Computed values

Formula & Space group & System & Theory & Lattice parameter a [Å] & Lattice parameter c [Å] & avg. dopant–NN distance (6 neighbors) [Å] & Change in cell volume per atom [%] \\
\hline
rhombohedral La$_{2}$CuAl$_{6}$Si$_{4}$ & R$\bar{3}$m & point defect Sr$_{La}$, 1 in every 8 substituted & r2SCAN & 4.167 & 52.85 & 3.116 & 0.299 \\